Simulation summary

We ran r2SCAN with half a core hole on the O atom (of those within 4 Å) whose 1s level changes most at an O vacancy (charge 0) in amorphous InGaZnO4 (cooled at 3 K/ps) (remark: such values missed their lab check; a learned potential made the glass; some sites include a lasting rearrangement of the glass) and found that its ΔE_onset at the O K absorption edge (same atom, with defect minus without), mean over 16 sites is -0.44 eV, its shift in the O K-edge onset energy relative to the same atom in the defect-free structure, lowest value among 16 sites is -1.02 eV, its shift of the O K-edge absorption threshold with respect to the same atom in the absence of the defect, maximum across 16 sites is 0.13 eV, its standard deviation (1σ) of the O K-edge absorption onset shift over 16 sites is 0.37 eV, its mean shift of the O K-edge absorption onset for the 3 sites coordinated by 2 Ga and 2 Zn, relative to the same atom in the defect-free structure is -0.50 eV and its shift of the onset of the O K-edge absorption (relative to the same atom without the defect, mean over the 5 sites where it's bonded to 1 In, 1 Ga and 1 Zn) is -0.65 eV.
We ran r2SCAN+rVV10 on a bare Cu(110) surface (surface unit cell of 0.72 nm²) and found that its work function is 4.54 eV.
When TiO2 in the rutile structure with Al on 4 of the Ti sites and vacancies on 2 of the O sites in 12 formula units (quasi-random site occupation (one cell), zero-stress geometry) is calculated with r2SCAN+rVV10 (remark: not checked against measurements), the energy relative to 0.667 rutile TiO2 + 0.167 corundum Al2O3 is 311.0 meV per formula unit.
When one NO molecule on free-standing monolayer h-BN with a six-atom hole (one ring) whose 6 rim atoms each carry one H (dissociated and chemisorbed) is calculated with r2SCAN+rVV10 (remark: bonds of the sheet break open; the molecule pulls one of the sheet's atoms from its place; one such state, which may not be the lowest), the d_min(N_mol–H_sheet) is 1.03 Å, the N-O distance between the molecule's formerly bonded atoms is 2.828 Å, the maximum displacement d_max of any atom in the sheet is 1.70 Å and the net spin magnetisation is 1 Bohr magnetons.
When ZrCuGa [P63/mmc] (r2SCAN structure) is calculated with LAK (remark: the lattice has imaginary phonons at 295 K in one or more functionals), the ρ₀λ product along a (constant mean free path approximation) is 11.9 ×10⁻¹⁶ Ω m², the product of bulk resistivity and electron mean free path for current along c, with constant mean free path is 8.96 ×10⁻¹⁶ Ω m² and the resistivity times electron mean free path (same λ for all states, from the directional mean of the conductivity) is 10.7 ×10⁻¹⁶ Ω m².
We ran r2SCAN on a pair made of tellurium at a substitutional site and nitrogen at a substitutional site in silicon (net charge +1 e) (remark: such values missed their lab check; one k-point can split like atoms by about 0.3 eV; the frozen core may make Si's shifts 10 to 20% too large) and found that its ΔE_B(Si 2p) relative to the perfect crystal (initial state, mean of 3 atoms 2.5 Å from the defect centre) is 1.10 eV, its ΔE_B(Si 2p) relative to the perfect crystal (initial state, mean of 3 atoms 3.5 Å from the defect centre) is 0.81 eV, its ΔE_B(Si 2p) relative to the perfect crystal (initial state, mean of 6 atoms 3.8 Å from the defect centre) is 0.40 eV and its ΔE_B(Si 2p) relative to the perfect crystal (initial state, mean of 3 atoms 4.6 Å from the defect centre) is 0.07 eV.
We ran r2SCAN+rVV10 on a sliding parallel H-MoTe2 bilayer (initial stacking AbA BcB, final stacking AbA CaC) (out-of-plane pressure of 2 GPa, stacking labeled bottom to top, anions in uppercase) (remark: not checked against measurements) and found that its lattice const. (fixed to the 1L value) is 3.536 Å, its change in the potential step ΔV = V(vacuum above) − V(vacuum below) is 161.5 mV, its magnitude of ΔP_2D/2 on switching (out-of-plane dipole per unit area) is 0.715 pC/m, its barrier height along the sliding path is 35.78 meV per unit cell, its energy barrier per unit area for interlayer sliding is 3.304 meV/Å² and its critical shear stress for interlayer sliding is 813 MPa.
We ran r2SCAN on a bromine substitutional on nitrogen in monoclinic ordered In0.125Al0.875N [Cm] (chemically ordered alloy, 2a site, 4 Al neighbors, mean bond length 1.94 Å) (remark: a lower state may be missing) and found that its number of unpaired electrons per defect of charge +2 is 0.0 and its number of unpaired electrons per defect of charge +1 is 1.
We ran a mean-field microkinetic model on rev-vdW-DF2 (worse than guessing on published processes) on thermal ALD of CuAl2 on Al-terminated θ-CuAl2(001) from [Cu(iPr-amd)]2, then Al(N(CH3)2)3, then H2 (doses: 10 Pa for 2 s then 100 Pa for 10 s then 100 Pa for 10 s, with 5 s purges, iPr-amd: N,N'-diisopropylacetamidinate) (remark: this model missed its lab check; the precursor already loosens a ligand as it lands; the model has no sink for the precursor's carbon, so any that stays limits growth; saturation is unsure, as dense layers rebuild the surface; no growth of CuAl2, with solid AlN favoured; that may be false, as this functional puts deposition too far uphill) and found that its net per-cycle Al growth at 100 °C is 0.00 atoms/nm² and its net per-cycle Cu growth at 100 °C is 0.00 atoms/nm².
When B3-type AlN with cation-site occupancies of 12.5% Be and 12.5% Si (zero stress, one Al36Be6Si6N48 special quasirandom structure (SQS)) is calculated with LDA (remark: not checked against measurements), the total energy relative to the wurtzite structure is 4.6 meV per formula unit.
We ran rev-vdW-DF2 on the reaction ZrI4* + SiCl3* → ZrI3* + SiCl3I* on Si-terminated ZrSi2(021) (axes c < a < b) (remark: close to its periodic image, so may depend on the cell's size) and found that its zirconium-iodine distance in the activated complex (bond being broken) is 3.48 Å, its forming I-Si bond distance at the TS is 4.07 Å, its ν_imag of the transition state (magnitude, slab frozen) is 20 cm⁻¹, its net adsorbate charge at the transition state from Bader analysis is -0.60 e and its ZPE correction to E_a,fwd is 0.01 eV.
When wurtzite GaN with Y on 41.7% of the cation sites (stress-free, one quasi-random Ga28Y20N48 cell, single domain) is calculated with r2SCAN (remark: not checked against measurements), the e33 is 1.98 C m⁻², the e31 is -0.63 C m⁻², the e15 is -0.34 C m⁻² and the effective piezoelectric stress coefficient e31,f of a clamped film is -1.87 C m⁻².
When polar orthorhombic (Pca21) Hf0.5Zr0.5O2 with Ti on 6.25% of the cation sites ((001) film, in-plane biaxial strain +1%, a single quasi-random Hf15Zr15Ti2O64 configuration, best (lowest) unconstrained path found for reversing P in 32 f.u.) is calculated with r2SCAN+rVV10, the transition-state volume per cation is 34.08 Å3 and the computed band gap (at the transition state) is 3.43 eV.
When phosphorus trapped by the ruthenium vacancy in cubic ruthenium aluminide [Pm-3m] is calculated with r2SCAN+rVV10 on rescaled r2SCAN geometries (remark: not checked against measurements), the log10 of the vacancy concentration per host atom required to trap 50% of the P at 100 °C is -69.2, the log10 of the vacancy concentration per host atom required to trap 50% of the P at 400 °C is -39.0 and the log10 of the vacancy concentration per host atom required to trap 50% of the P at 800 °C is -25.0.
When a pseudomorphically strained Nb thin film on an adsorbate-free ZrN(100) substrate (2 ML) is calculated with r2SCAN+rVV10, the work function is 3.64 eV, the d_min between first-ML atoms and substrate N is 2.20 Å, the Bader charge per atom in the first layer is 0.13 e, the abs(m_s) per atom in the topmost layer, Hirshfeld partitioning is 0.00 Bohr magnetons and the d-band centre of the outermost atomic layer, referenced to the Fermi energy is 0.83 eV.
When the gas-phase reaction Hf(CH3)2Cp2 + cyclo[OSiH2OSiH2] → Hf(OSiH2OSiH2CH3)(CH3)Cp2 (second reactant: a molecular model of a siloxane ring of two Si; surface modeled: silica) is calculated with ωB97X-D3(BJ), the Hirshfeld charge at the Hf center of the product is 0.59 e and the Hirshfeld charge of the reaction-site Si atom in the product is 0.41 e.